Computed values

Compound; Symmetry; System; Method; Result
Ag₂CoSnS₄; I4̄, tetragonal; +1% biaxial strain in the (001) plane; r2SCAN meta-GGA; "maximum site-projected spin moment 2.356 Bohr magnetons; energy relative to the unstrained structure 0.692 meV per atom; mean in-plane normal stress in the tension-positive convention 0.491 GPa"
Zr3Si4C7; R3m; -; r2SCAN meta-GGA; atomic volume 12.9 Å³ per atom